Simulation summary

A P-for-Se substitution (P_{Se}) in CdAl2S3Se (P1) (1/5 substitution) was studied in r2SCAN+D4, where its total spin magnetic moment of the cell equals 1 μB and its largest single-site spin moment (m_max) equals 0.480 μB.
Within GAM, an In-for-vanadium substitution (In_{V}) in Ta2VO6 (tantalum vanadium oxide) (P42/mnm) (1/4 substitution) (remark: not the ground state; doubtful: the moment doesn't fit the electron count, so bands are partly filled on this k-mesh) is found to have a total spin magnetic moment of the cell of 9.649 μB and a largest single-site spin moment (m_max) of 2.511 μB.